DFT results

Ni3Sn-type Ti3In, -0.5% biaxial strain in the (0001) plane by SOGGA11 -> DOS within ~0.2 eV of EF 1.060 states/eV per atom, E(ε) − E(0) 0.970 meV/atom, average in-plane normal stress (+ tensile, − compressive) -1.001 GPa
Ti2Ni4InGa (P4/mmm) by r²SCAN -> DOS within ~0.2 eV of EF 0.965 states/eV per atom
Ta2W2Cu (I4/mmm) by GGA-PBEsol -> DOS within ~0.2 eV of EF 0.619 states/eV per atom, shear modulus (VRH average) 86.41 GPa, Young's modulus (Voigt–Reuss–Hill average) 232.0 GPa, C11 349.4 GPa, C12 212.7 GPa, C13 196.1 GPa
BeHgCuS3 (Imm2) by GGA-PBEsol -> DOS within ~0.2 eV of EF 0.369 states/eV per atom
ordered Ti0.75Hf0.25C (Cmmm), -1% biaxial strain in the (001) plane by LDA -> DOS within ~0.2 eV of EF 0.153 states/eV per atom
Li2LuMnSe4 (P2/m) by AM05 -> DOS within ~0.2 eV of EF 0.246 states/eV per atom, spin polarization near EF 99.30 %, highest spin magnetic moment among all atomic sites 3.861 μ_B
Ba6MgPbO2 (Fm-3m) by r2SCAN+rVV10 -> DOS within ~0.2 eV of EF 0.868 states/eV per atom
Ti3VB4 (Cm) by optB88-vdW -> DOS within ~0.2 eV of EF 0.499 states/eV per atom